Calculations on a neutral As atom on Si's site in clean Si(001)-2×1, strained by −1.5% in its plane (2.29 nm² cell) with r2SCAN+rVV10 (remark: a carrier lies partly on the slab's underside) yield a mean length of the As atom's bonds to the host (in the top atomic layer) of 2.41 Å, a mean length of the As atom's bonds to the host (in the second atomic layer) of 2.42 Å, a mean length of the As atom's bonds to the host (in the third atomic layer (between the dimer rows)) of 2.43 Å, a mean length of the As atom's bonds to the host (in the third atomic layer (under a dimer row)) of 2.38 Å, a mean length of the As atom's bonds to the host (in the fourth atomic layer (between the dimer rows)) of 2.43 Å and a mean length of the As atom's bonds to the host (in the fourth atomic layer (under a dimer row)) of 2.39 Å.